Simulation summary

When the reaction Cu(acac)2 → Cu(acac)* + acac* (dissociative adsorption) on adsorbate-free Ir(111) (1.02 nm² surface cell) is calculated with RPBE//r2SCAN+rVV10 (remark: r2SCAN+rVV10 missed its lab check on barriers; a higher saddle may lie on the way; a lower path may exist; crowded by its periodic images; the saddle covers only a later part of the step), the activation energy with respect to the adsorbed reactant is -0.14 eV.
We ran HSE06 ΔSCF on r2SCAN+rVV10 geometries on a C atom (in C6H6N; bonded to H and 2 C, and to Y of the surface; one of 2 alike) of the adsorbed product of the step OH* + aniline → NHPh* + H2O on hydroxylated bixbyite Y2O3(111), with 3.1 bridging OH per nm² (coverage 0.52 per nm²) (remark: not checked against measurements; the product may have lower forms) and found that its core-level C 1s binding-energy shift (relative to C bonded to H and 2 C in gaseous aniline, C-C 1.39 to 1.40 Å) is -1.54 eV.
When O-vacancy defect in an a-In-Hf-O film composition of In:Hf = 5:1 (atomic) (averaged across sites, E_F at the CBM, relative to half the O2 energy) is calculated with DD-PBE0 (remark: a learned potential made the glass; not checked against measurements), the E^f (q = +2) is 3.18 eV.
We ran G0W0@r2SCAN + r2SCAN relaxation energies on Ce_Si in α-Si3N4 (P31c) (Wyckoff 6c, CN = 4 (N), d_avg = 1.74 Å) (remark: less sure for a partly filled d or f shell; the carriers may be the host's own; a charge may not be stable; the host's gap may be too narrow; a doubtful quasiparticle; not converged with the cell's size; not checked against measurements) and found that its (2+/+) thermodynamic transition level above the valence band edge is 0.74 eV.
We ran RPBE//r2SCAN+rVV10 on the reaction H* + H* → H2(g) (recombinative desorption) at two neighbouring top atoms (Al-H and Al-H) on H-covered AlN(0001) surface (top layer 75% H-covered, surface cell of 1.00 nm²) (remark: r2SCAN+rVV10 missed its lab check on barriers; a higher saddle may lie on the way) and found that its E_a is 2.14 eV, its reverse activation barrier from an intermediate is 0.29 eV and its overall kinetic barrier (largest E_later − E_earlier over all pairs of states, counting desorption) is 2.21 eV.
We ran LDA + Kubo-Greenwood on PBEsol geometries on randomly placed Ga atoms on Si sites in NiSi (Pnma) (12.0 per 100 lattice sites, or 24% of the Si sites, atoms at rest, averaged over directions) (remark: the extrapolation to zero broadening is over 20% unsure; a cell changed shape, which a film might not allow) and found that its ρ_res is 12.3 uOhm cm and its residual resistivity per unit defect concentration is 1.0 μΩ cm per % of sites.
We ran PBEsol ΔSCF on r2SCAN+rVV10 geometries on an O atom (in C4H10AlO; bonded to C and Al, and to Zr of the surface) of the adsorbed product of the step O-H* + AlMe2(OiPr) → O-AlMe(OiPr)* + CH4 on hydroxylated (001) face of monoclinic-phase ZrO2 bearing 7.5 bridging OH groups per square nanometer (adsorbed at a surface density of 0.93 × 10¹⁴ per cm²) (remark: not checked against measurements; the product may have lower forms) and found that its chemical shift ΔE_b of the O 1s photoelectron line, taking O attached to C and Al in gas-phase AlMe₂(OiPr) as zero is -0.78 eV.
When Sn on Ge's site next to a vacancy of Si in zinc-blende SiGe (F-43m) (an ordered alloy, charge -1, spin 1/2, about Cs symmetry, nucleus: Si with 3 Ge at 2.39 to 2.45 Å and 1 Sn at 2.73 Å, 4.29 Å from the atom with the most spin, mean of 2 alike) is calculated with HSE (remark: sensitive to the k-mesh; the isotropic part lacks core polarization), the ²⁹Si principal hyperfine coupling constant (smallest in magnitude) is -64.5 MHz, the intermediate-magnitude principal value of the ²⁹Si hyperfine tensor is -64.8 MHz and the largest-magnitude principal component of A(²⁹Si) is -95.9 MHz.
When Rh(CH2CHCH2)3 adsorbed on Rh(111) precovered with 7.6 CO per nm² (1.57 nm² cell) is calculated with rev-vdW-DF2 (remark: an adsorbed state may be short-lived), the minimum bond length from adsorbed-species carbon to surface rhodium is 2.17 angstrom, the length of the longest Rh-C bond within the adsorbed species is 2.48 angstrom and the longest C–C bond in the adsorbed species is 1.44 angstrom.
When Pd_Zn in ordered Mg0.5Zn0.5O (Pmc2_1) (chemically ordered alloy) is calculated with r²SCAN (remark: the spin is unsure), the local magnetic moment on the Pd atom in charge state 0, within its PAW sphere is 1.28 μB and the local magnetic moment on the Pd atom in charge state -1, within its PAW sphere is 0.70 μB.
When Y on La's site next to interstitial H in hexagonal La2O3 (P-3m1) (charge 0, spin 1/2, about Cs symmetry, nucleus: O with 4 La at 2.36 to 2.43 Å and 1 H at 2.46 Å, 2.46 Å from the atom with the most spin, mean of 2 alike) is calculated with HSE (remark: this charge is never the stable one), the ¹⁷O principal hyperfine coupling constant (smallest in magnitude) is -2.14 MHz, the intermediate-magnitude principal value of the ¹⁷O hyperfine tensor is -2.23 MHz, the largest-magnitude principal value of the ¹⁷O hyperfine tensor is -33.4 MHz and the core contribution to the ¹⁷O Fermi contact term is 8.91 MHz.
We ran HSE06 (partly with r2SCAN force constants) + T-matrix and Boltzmann transport on interstitial F in alpha-Al2O3 (R-3c) (charge +1, no free-carrier scattering, 1e20 defects/cm³, averaged over directions) (remark: the same calculation in r2SCAN missed its lab check on dopants that give free carriers; the defect's scattering is probably a little low; may not be converged in the phonon mesh) and found that its lattice thermal conductivity at room temperature with defect scattering from force-constant changes only (defect mass neglected) is 28.8 W m-1 K-1.
We ran PBEsol (partly with r2SCAN force constants) + T-matrix and Boltzmann transport on Re_C in cubic diamond (C) (q = +1, S = 2/2, without phonon–carrier scattering, n_def = 1×10²⁰ cm⁻³) (remark: the same calculation in r2SCAN missed its lab check on dopants that give free carriers; leaves out scattering by the defect's spin or reorientation; from a small supercell, whose images affect the defect strongly) and found that its κ_lat(200 K) is 441 W m-1 K-1, its κ_lat(400 K) is 400 W m-1 K-1 and its κ_lat(600 K) is 372 W m-1 K-1.
We ran r2SCAN+rVV10 on Mg_3/β-Mo2N(001) (bare surface) (lowest total energy among the structures sampled, no cluster-surface reaction) (remark: this method missed its lab check; the slab's magnetism may be an artefact) and found that its cluster binding energy per atom vs. separated adatoms on the surface (positive = bound) is 0.25 eV, its energy to remove one atom from the cluster as an isolated adatom is 0.41 eV, its energy per atom above the bulk-metal reference is -0.30 eV and its E_b/n relative to isolated gas-phase atoms (positive = bound) is 2.12 eV.
We ran r²SCAN on substitutional Cu on the Ru site at the RuAl(110)/Ti(0001) coincidence interface (most open Ru site substituted, 1 solute/1.26 nm², supercell of 10:18 surface cells, relative rotation 5.3°, strain in Ti -2.2% and -4.2%) (remark: not checked against measurements; an idealized interface, with no sites tried inside the Ti) and found that its energy of the segregated solute minus that of the solute on a substitutional site in bulk RuAl is 0.48 eV.
We ran PBEsol on r2SCAN geometries on the recoil ejection of Ti from the surface of bare C54-TiSi2(001) (surface-normal outward recoil, Ti with 2 Ti-Ti / 8 Ti-Si bonds to the surface, 0.07 Å below the topmost atom, lateral cell 1.57 nm², 0 K) (remark: not checked against measurements; the free atom's calculated spin isn't the real one's) and found that its unrelaxed removal energy of neutral Ti (all atoms fixed) is 7.75 eV.
When an H atom (neighbours Ga at 1.65 Å (which has 4 O), Ga at 1.95 Å (3 O); nearest O at 2.55 and 2.58 Å) at an O vacancy holding one H (charge 0; as H on metal; the missing O was bonded to 3 Ga; nearest metals Ga at 1.8 Å, Ga at 1.9 Å, Ga at 2.5 Å, Ga at 3.0 Å and Zn at 3.0 Å) in amorphous Ga-Zn oxide (Ga:Zn = 5:1) is calculated with HSE06 on r2SCAN geometries (remark: not checked against measurements; a learned potential made the glass; this form is never the stable one in HSE06), the ¹H isotropic hyperfine coupling constant is 57 MHz, the principal value of A(¹H) with the smallest magnitude is 48.4 MHz, the principal hyperfine parameter A_ii of ¹H (second largest in magnitude) is 50.1 MHz and the principal value of A(¹H) with the largest magnitude is 72.5 MHz.
We ran LAK on r2SCAN geometries on a Ga atom (bonded to 4 O at 1.81 to 1.88 Å) (the higher in coupling of 2 such) in amorphous oxide of In and Ga in the atomic ratio 1:1 (quenched, defect-free, sample ID 7) (remark: such values missed their lab check; a learned potential made the glass) and found that its ⁷¹Ga quadrupole coupling constant (C_Q) is 19.1 MHz.
We ran r2SCAN+rVV10 on layered hexagonal (held flat) GaN with Be on 16.7% of the cation sites and Ge on 16.7% of the cation sites (stress-free, one quasi-random Ga32Be8Ge8N48 cell) and found that its volume per cation is 21.30 Å^3 and its ratio of the c to the a lattice parameter is 1.494.
We ran CCSD(T)//ωB97X-D3(BJ) on the gas-phase dissociation SnH3(NHtBu) → SnH3 + NHtBu (remark: not checked against measurements) and found that its BDE(0 K) is 2.96 eV.
We ran r²SCAN on the 96 O atoms in amorphous oxide of In and Zn in the atomic ratio 2:1 (quenched, defect-free, sample ID 4) (remark: not checked against measurements; a learned potential made the glass) and found that its average initial-state chemical shift in O 1s binding energy for the 13 atoms coordinated to 2 In and 1 Zn, with respect to the mean over all oxygen atoms is -0.21 eV, its average initial-state chemical shift in O 1s binding energy for the 16 atoms coordinated to 2 In and 2 Zn, with respect to the mean over all oxygen atoms is -0.01 eV, its average initial-state O 1s binding energy shift of the 10 atoms coordinated by 3 In, relative to the average over all O atoms is -0.19 eV, its average initial-state chemical shift in O 1s binding energy for the 22 atoms coordinated to 3 In and 1 Zn, with respect to the mean over all oxygen atoms is 0.09 eV, its average initial-state O 1s binding energy shift of the 21 atoms coordinated by 4 In, relative to the average over all O atoms is 0.18 eV and its average initial-state chemical shift in O 1s binding energy for the 8 atoms coordinated to 1 In and 3 Zn, with respect to the mean over all oxygen atoms is -0.06 eV.
When the reaction Si-H* + InEt3 → Si-InEt2* + C2H6 (ligand exchange on a hydrogen-ended surface) on Si(100)-(2×1), with one H on each dimer atom (1.18 nm² cell) is calculated with RPBE//r2SCAN+rVV10 (remark: not checked against measurements), the energy of adsorption of the unreacted species (exothermic taken as negative) is 0.43 eV, the E_rxn (non-interacting reactants to non-interacting products) is -0.84 eV, the reaction energy ΔE at the best site sampled, with reactants and products at infinite separation is -0.77 eV, the reaction energy from isolated reactants to adsorbed products (before desorption) is -0.49 eV and the energy of desorption of the volatile reaction product is -0.35 eV.
When N_O in rhombohedral LaAlO3 (R-3c) (total magnetic moment 2 μB for q = +1 and 1 μB for q = 0) is calculated with r²SCAN (remark: one charge is never the lowest (negative U); the spin is unsure), the mass-weighted lattice relaxation ΔQ between the +1 and 0 charge states is 2.33 amu^½ Å and the maximum atomic displacement between charge states +1 and 0 is 0.11 angstrom.
We ran LC-ωPBE-D3(BJ)/SMD//B3LYP-D4 on the aqueous reaction of water with the Sc2O3 model cluster ScCl2(H2O)-OSc(OH)2(H2O) that breaks the Sc–O bond (hydrolyzed in pure water, 3 more waters included explicitly) (remark: this method missed its lab check; the change with temperature is unreliable; the metal has fewer neighbors than in many solids, so may react far more easily than its film; the metal may hold too few waters; ωB97M-V's barriers on metals are below measured ones; forms with a further bridge, which can be much lower, were left out) and found that its log10 of the pseudo-first-order Eyring rate constant per bond in s⁻¹ at 80 °C in pure water is 4.2 and its log10 of the pseudo-first-order Eyring rate constant per bond in s⁻¹ at 160 °C in pure water is 5.5.